SbAl2NAs2 [Imm2, #44], on the lattice of SbGa2NAs2
functional: r2SCAN
mean NN distance: 2.272 Å
avg. 1NN shell distance (Al site): 2.305 Å

Pb3Cd2S5 [I4/mmm, #139], +1.5% biaxial strain in the (100) plane, other dimensions held
functional: HSE06
mean NN distance: 2.731 Å
shortest Cd–neighbor distance in the first coordination shell: 2.591 Å
maximum distance from Cd to its first-shell neighbors: 2.951 Å

Mo2VSi2 [P4/mbm, #127], on the lattice of Ti2VSi2
functional: r2SCAN
mean NN distance: 2.493 Å
mean distance d_avg of the 6 nearest atoms from the Mo site: 2.579 Å

BaAu2AlGa [Pmm2, #25], +3.6% shear strain between [010] and [001]
functional: r2SCAN
mean NN distance: 2.787 Å
shortest Au–neighbor distance in the first coordination shell: 2.601 Å
maximum distance from Au to its first-shell neighbors: 2.712 Å

tetragonal scheelite BiVO4 [I41/a], -3% uniaxial strain along [001], other dimensions held
functional: HSE06
mean NN distance: 1.825 Å
shortest O–neighbor distance in the first coordination shell: 1.706 Å
maximum distance from O to its first-shell neighbors: 1.706 Å

Rh2CoPb [I4/mmm], +4.5% shear strain between [001] and [100]
functional: PBEsol
mean NN distance: 2.655 Å
shortest Pb–neighbor distance in the first coordination shell: 2.677 Å
maximum distance from Pb to its first-shell neighbors: 2.857 Å

Pb3Au2Hg2Sb4 [P-3m1], on the lattice of Ca3Au2Hg2Sb4
functional: r2SCAN
mean NN distance: 2.907 Å
avg. 1NN shell distance (Pb site): 3.508 Å

Mg4Zn2STe5 [P3m1], on the lattice of Mg4Sn2STe5
functional: r2SCAN
mean NN distance: 2.760 Å
mean distance d_avg of the 6 nearest atoms from the Zn site: 2.992 Å

MnRuSi4 [P4/mmm, #123], on the lattice of MnFeSi4
functional: PBEsol
mean NN distance: 2.313 Å
mean distance d_avg of the 8 nearest atoms from the Ru site: 2.433 Å

Ga4Al2PSb5 [R3, #146], -4.5% biaxial strain in the (10-10) plane, other dimensions held
functional: HSE06
mean NN distance: 2.467 Å
shortest Sb–neighbor distance in the first coordination shell: 2.546 Å
maximum distance from Sb to its first-shell neighbors: 2.634 Å

Be2Hf [P6/mmm, #191], +2.25% uniaxial strain along [11-20], other dimensions held
functional: r2SCAN
mean NN distance: 2.352 Å
shortest Be–neighbor distance in the first coordination shell: 2.180 Å
maximum distance from Be to its first-shell neighbors: 2.219 Å

Pd5AuBi4 [Immm, #71], +1.5% shear strain between [010] and [001]
functional: r2SCAN
mean NN distance: 2.803 Å
shortest Bi–neighbor distance in the first coordination shell: 2.792 Å
maximum distance from Bi to its first-shell neighbors: 3.026 Å

Fe4B3 [C2/c], +1.5% shear strain between [001] and [010]
functional: PBEsol
mean NN distance: 1.948 Å
shortest B–neighbor distance in the first coordination shell: 1.809 Å
maximum distance from B to its first-shell neighbors: 2.355 Å

Mn2PbAl [P4/mmm, #123], on the lattice of Mn2GaAl
functional: PBEsol
mean NN distance: 2.482 Å
mean distance d_avg of the 14 nearest atoms from the Pb site: 2.743 Å

Sr2W3O8 [C2/m], -3.6% biaxial strain in the (010) plane, other dimensions held
functional: r2SCAN
mean NN distance: 2.052 Å
shortest W–neighbor distance in the first coordination shell: 1.989 Å
maximum distance from W to its first-shell neighbors: 2.127 Å

BaPbHgO2Cl2 [Cm, #8], on the lattice of BaPbHgO2Br2
functional: r2SCAN
mean NN distance: 2.493 Å
avg. 1NN shell distance (Cl site): 3.691 Å

CoSnF6 [I4/m, #87], spins alternating (101) planes
functional: PBEsol
mean NN distance: 1.992 Å

Hg4SeS3 [Cmmm, #65], on the lattice of Pb4SeS3
functional: r2SCAN
mean NN distance: 2.996 Å
mean distance d_avg of the 6 nearest atoms from the Hg site: 3.014 Å

AgTlCoCl4 [I-4], spins up-up-down
functional: PBEsol
mean NN distance: 2.395 Å

Hf3FeRh2 [P4/mmm], +2.4% biaxial strain in the (001) plane, other dimensions held
functional: r2SCAN
mean NN distance: 2.803 Å
shortest Rh–neighbor distance in the first coordination shell: 2.813 Å
maximum distance from Rh to its first-shell neighbors: 3.294 Å

MgZnGa2Al2O8 [Imm2, #44], -1.5% biaxial strain in the (001) plane, other dimensions held
functional: HSE06
mean NN distance: 1.918 Å
shortest Mg–neighbor distance in the first coordination shell: 1.928 Å
maximum distance from Mg to its first-shell neighbors: 1.942 Å

La6TiNbBi10 [P-31m, #162], +1% biaxial strain in the (0001) plane, other dimensions held
functional: r2SCAN
mean NN distance: 3.143 Å
shortest Bi–neighbor distance in the first coordination shell: 2.970 Å
maximum distance from Bi to its first-shell neighbors: 3.672 Å

Ag3HfF7 [Cm, #8], +2.4% uniaxial strain along [100], other dimensions held
functional: r2SCAN
mean NN distance: 2.135 Å
shortest Ag–neighbor distance in the first coordination shell: 2.310 Å
maximum distance from Ag to its first-shell neighbors: 3.034 Å

Ru2Al2Co [R3m, #160], on the lattice of Ru2Rh2Co
functional: PBEsol
mean NN distance: 2.541 Å
mean distance d_avg of the 12 nearest atoms from the Al site: 2.673 Å

TiNb2Si2C5 [P3m1], on the lattice of ZrNb2Si2C5
functional: r2SCAN
mean NN distance: 1.998 Å
mean distance d_avg of the 4 nearest atoms from the Ti site: 2.054 Å

Hf2Ge [I4/mcm, #140], +1.6% biaxial strain in the (110) plane, other dimensions held
functional: r2SCAN
mean NN distance: 2.796 Å
shortest Hf–neighbor distance in the first coordination shell: 2.839 Å
maximum distance from Hf to its first-shell neighbors: 3.582 Å

AgLi2LaBi2 [P-3m1, #164], on the lattice of NaLi2LaBi2
functional: PBEsol
mean NN distance: 2.987 Å
mean distance d_avg of the 14 nearest atoms from the Ag site: 3.247 Å

Pd4Cu3Sn2 [C2/m], +2% biaxial strain in the (100) plane, other dimensions held
functional: r2SCAN
mean NN distance: 2.669 Å
shortest Sn–neighbor distance in the first coordination shell: 2.709 Å
maximum distance from Sn to its first-shell neighbors: 2.982 Å

TaW7 [P4/mmm], +2% biaxial strain in the (100) plane, other dimensions held
functional: r2SCAN
mean NN distance: 2.773 Å
shortest Ta–neighbor distance in the first coordination shell: 2.789 Å
maximum distance from Ta to its first-shell neighbors: 2.824 Å

MgTiF6 [P-31c, #163], +3% uniaxial strain along [0001], other dimensions held
functional: HSE06
mean NN distance: 1.892 Å
shortest Mg–neighbor distance in the first coordination shell: 2.014 Å
maximum distance from Mg to its first-shell neighbors: 2.014 Å

CdGa4As4Se [R3m, #160], +3% uniaxial strain along [11-20], other dimensions held
functional: HSE06
mean NN distance: 2.485 Å
shortest Ga–neighbor distance in the first coordination shell: 2.442 Å
maximum distance from Ga to its first-shell neighbors: 2.509 Å

W2TiS5Te [Cm, #8], +1% biaxial strain in the (001) plane, other dimensions held
functional: HSE06+D3
mean NN distance: 2.420 Å
shortest Te–neighbor distance in the first coordination shell: 2.720 Å
maximum distance from Te to its first-shell neighbors: 2.794 Å